First-principles data

Within vdW-DF3-opt1, a neutral vacancy on the Sc sublattice (V$_{\mathrm{Sc}}$) in Sc$_6$Al$_2$CO [Fm-3m, no. 225] (30-atom host supercell, chemical potentials taken from the elemental phases) (remark: doubtful: it includes the strain energy of another functional's geometry) is found to have a formation energy of 2.9 eV.